Computed values

| formula | symmetry | theory | volume [Å³/atom] |
|---|---|---|---|
| tetragonal AgFePd2 | P4/mmm | DFT (PBEsol) | 14.4 |